Computed values

At the rev-vdW-DF2 level, BO(ads) on Ru(0001) shows a minimum adsorbate–surface B–Ru distance of 2.04 Å, a minimum adsorbate–surface O–Ru distance of 2.31 Å and a boron–oxygen bond length in the adsorbate of 1.27 Å.